Calculated properties

[HLE16] InBiTe [Pnma, #62], antimony replacing tellurium (Sb_Te), 1 out of 8 (remark: doubtful: the moment doesn't fit the electron count, so bands are partly filled on this k-mesh): calculated widest gap in the density of states around E_F = 0.724 eV, calculated energy gap between occupied and unoccupied states = 0.000 eV
[PBE0] β-CoSO₄, phosphorus replacing oxygen (P_O) (3-fold site), 1 out of 32 (remark: not the ground state): calculated widest gap in the density of states around E_F = 3.531 eV, calculated energy gap between occupied and unoccupied states = 3.531 eV, total spin moment per cell = 21 μB, largest local magnetic moment (spin contribution) = 2.702 μB
[r²SCAN] BaSrPtO₃ [C2/m, #12]: calculated widest gap in the density of states around E_F = 0.878 eV, calculated energy gap between occupied and unoccupied states = 0.878 eV
[r²SCAN] In₅Al₃As₈ [Cm, #8]: calculated widest gap in the density of states around E_F = 0.835 eV, calculated energy gap between occupied and unoccupied states = 0.835 eV